Calculated properties

Calculations on CdSn5Sb2 [I-42m] with r2SCAN+rVV10 yield an elastic shear modulus of 17 GPa and a Young's modulus E of 45 GPa.